Computed values

crystal & symmetry & system & theory & result \\
\hline
monoclinic ordered Cd0.5Zn0.5Cl2 & C2/m & nanosheet, 1-layer & PBE+D3 & theoretical lowest direct bandgap 4.099 eV \\
monoclinic Y2ScGaN4 & Cm & - & HSEsol & theoretical lowest direct bandgap 2.282 eV \\
orthorhombic Zn3O2S & Imm2 & (100) slab, 5.2 Å thick & HSE06@PBE & theoretical Eg 3.3 eV \\
orthorhombic TiSn3O8 & Cmmm & neutral Sn vacancy (site 2 of 2), relative to the pure elements, supercell of 24 atoms & PBE & formation energy E_f 9.7 eV \\